Computed values

| Compound | Symmetry | Method | Plasma energy [eV] | Square root of the mean-square Fermi velocity [×10⁵ m/s] | Electrical resistivity times electron MFP [×10⁻¹⁶ Ω m²] | ħω_p,min [eV] | ω<sub>p</sub>,max [eV] | ρ<sub>0λ</sub> along the best axis [×10⁻¹⁶ Ω m²] |
|---|---|---|---|---|---|---|---|---|
| orthorhombic Ir<sub>5</sub>Ni<sub>5</sub>La<sub>2</sub> | Pmmm | r²SCAN | 3.68 | 3.24 | 12.9 | 3.30 | 4.12 | 10.8 |
| tetragonal Ni<sub>9</sub>NbY<sub>2</sub> | P4/mmm | r²SCAN | 3.15 | 5.09 | 28.1 | 3.08 | 3.19 | 25.6 |